crystal, system, method, remark, emission bandwidth at 0 K for electron capture by a center of charge +3 [eV]
monoclinic HfO2, "H in an interstitial position next to N in an interstitial position (H(i)–N(i)), net spin 1 μB at charge +3 and 0 μB at charge +2, in a metastable form at charge +2", DD-r2SCAN, the pair isn't bound at some charges; such values missed their lab check, 0.49